Calculated properties

* zirconium monosilicide (ZrSi) [Fm-3m, #225]: LAK (remark: doubtful: it includes the strain energy of another functional's geometry) energy relative to the Cmcm structure 251.1 meV/atom